DFT results

With r2SCAN+U+rVV10, we obtain for Cl8 Fe2 Ir1 in Cm a mean Bader charge on iron atoms of 1.44 e, a mean Bader charge on iridium atoms of 1.05 e and a mean Bader charge on chlorine atoms of -0.49 e.
Calculations on K4YNp3Se8 in R-3m with r2SCAN+rVV10 yield a mean Bader charge on potassium atoms of 0.80 e, a mean Bader charge on yttrium atoms of 1.97 e, a mean Bader charge on neptunium atoms of 1.80 e and a mean Bader charge on selenium atoms of -1.32 e.
With r2SCAN+rVV10, we obtain for Na4 P2 Se6 in Cmce a mean Bader charge on sodium atoms of 0.87 e, a mean Bader charge on phosphorus atoms of 0.37 e and a mean Bader charge on selenium atoms of -0.70 e.
Calculations on Al6 Au1 Ni1 Y2 in P4mm with r²SCAN yield a mean Bader charge on yttrium atoms of 1.64 e, a mean Bader charge on nickel atoms of -3.09 e, a mean Bader charge on gold atoms of -3.24 e and a mean Bader charge on aluminum atoms of 0.51 e.
Calculations on Ge6 Mg1 Rh4 in I$\bar{4}$2m with r²SCAN yield a mean Bader charge on magnesium atoms of 1.62 e, a mean Bader charge on rhodium atoms of -0.79 e and a mean Bader charge on germanium atoms of 0.26 e.
Calculations on Cu1 La1 Zn2 in Cmcm with r²SCAN yield a mean Bader charge on lanthanum atoms of 1.33 e, a mean Bader charge on copper atoms of -0.64 e and a mean Bader charge on zinc atoms of -0.34 e.
Calculations on Mg4 Mn1 Te5 in I$\bar{4}$ with r2SCAN+rVV10 yield a mean Bader charge on magnesium atoms of 1.60 e, a mean Bader charge on manganese atoms of 0.99 e and a mean Bader charge on tellurium atoms of -1.48 e.
With r²SCAN, we obtain for O8 P2 Sr1 Th1 in C2 a mean Bader charge on strontium atoms of 1.72 e, a mean Bader charge on thorium atoms of 2.93 e, a mean Bader charge on phosphorus atoms of 3.86 e and a mean Bader charge on oxygen atoms of -1.55 e.
With r²SCAN, we obtain for Cd1 Cs1 N3 O6 in R3 a mean Bader charge on cesium atoms of 0.93 e, a mean Bader charge on cadmium atoms of 1.31 e, a mean Bader charge on nitrogen atoms of 0.48 e and a mean Bader charge on oxygen atoms of -0.62 e.
With r2SCAN+rVV10, we obtain for Sr2TeSe in R-3m a mean Bader charge on strontium atoms of 1.49 e, a mean Bader charge on tellurium atoms of -1.47 e and a mean Bader charge on selenium atoms of -1.52 e.
With r2SCAN+rVV10, we obtain for Mn2 Se8 Zr3 in C2/m a mean Bader charge on manganese atoms of 1.19 e, a mean Bader charge on zirconium atoms of 2.04 e and a mean Bader charge on selenium atoms of -1.06 e.
Calculations on Ag1 Ca1 Fe1 La1 O6 in Pc with r2SCAN+U yield a mean Bader charge on silver atoms of 1.16 e, a mean Bader charge on calcium atoms of 1.61 e, a mean Bader charge on lanthanum atoms of 2.20 e, a mean Bader charge on iron atoms of 1.90 e and a mean Bader charge on oxygen atoms of -1.14 e.
With r²SCAN, we obtain for Ce1 Ni1 Zn2 in Cmcm a mean Bader charge on cerium atoms of 1.27 e, a mean Bader charge on nickel atoms of -0.73 e and a mean Bader charge on zinc atoms of -0.27 e.
With r2SCAN+rVV10, we obtain for C17H14BrMnN2O4S in P-1 a mean Bader charge on nitrogen atoms of -1.30 e, a mean Bader charge on hydrogen atoms of 0.08 e, a mean Bader charge on manganese atoms of 1.20 e, a mean Bader charge on carbon atoms of 0.33 e, a mean Bader charge on oxygen atoms of -1.21 e and a mean Bader charge on sulfur atoms of 0.09 e.
With r²SCAN, we obtain for MgRh4CuGa2 in P4/mmm a mean Bader charge on magnesium atoms of 1.61 e, a mean Bader charge on rhodium atoms of -0.73 e, a mean Bader charge on copper atoms of 0.22 e and a mean Bader charge on gallium atoms of 0.54 e.
Calculations on Cu1 Ga6 Y1 in P4/mmm with r²SCAN yield a mean Bader charge on yttrium atoms of 1.67 e, a mean Bader charge on copper atoms of -0.38 e and a mean Bader charge on gallium atoms of -0.21 e.
Calculations on K2 Np1 Pa1 Se4 in P2/m with r2SCAN+rVV10 yield a mean Bader charge on potassium atoms of 0.79 e, a mean Bader charge on protactinium atoms of 1.94 e, a mean Bader charge on neptunium atoms of 1.71 e and a mean Bader charge on selenium atoms of -1.31 e.
Calculations on Pd8 Sr1 Zn4 in I4/mmm with r²SCAN yield a mean Bader charge on strontium atoms of 1.38 e, a mean Bader charge on palladium atoms of -0.36 e and a mean Bader charge on zinc atoms of 0.37 e.
With r²SCAN, we obtain for Nb12Sn3Ge in Pmmm a mean Bader charge on niobium atoms of 0.34 e, a mean Bader charge on tin atoms of -0.99 e and a mean Bader charge on germanium atoms of -1.12 e.
With r²SCAN, we obtain for Co1 Ga1 La1 Zn2 in P4/mmm a mean Bader charge on lanthanum atoms of 1.41 e, a mean Bader charge on cobalt atoms of -0.61 e, a mean Bader charge on zinc atoms of -0.24 e and a mean Bader charge on gallium atoms of -0.32 e.
Calculations on RbLi2Be2H7 in Pnma with r²SCAN yield a mean Bader charge on rubidium atoms of 0.84 e, a mean Bader charge on lithium atoms of 0.88 e, a mean Bader charge on beryllium atoms of 1.63 e and a mean Bader charge on hydrogen atoms of -0.84 e.
Calculations on Mg5Zn in Cm with r²SCAN yield a mean Bader charge on zinc atoms of -2.30 e.
Calculations on CaRh6SiAs3 in P-6m2 with r²SCAN yield a mean Bader charge on calcium atoms of 1.40 e, a mean Bader charge on rhodium atoms of -0.31 e, a mean Bader charge on silicon atoms of 0.87 e and a mean Bader charge on arsenic atoms of -0.13 e.
With r2SCAN+rVV10, we obtain for Mo1 O3 in Pc a mean Bader charge on molybdenum atoms of 2.83 e and a mean Bader charge on oxygen atoms of -0.94 e.